DFT results

Calculations on ZrTiGe2O8 [I-4] (+2.4% biaxial strain in the (001) plane, other dimensions held) with DFT-HSE06 (remark: doubtful) yield a mean electron mass of 9.31 electron masses.